{"compound": "Ti2Ag", "space_group": "I4/mmm", "method": "rev-vdW-DF2", "density of states within about 0.4 eV of the Fermi energy [states/eV per atom]": 0.860}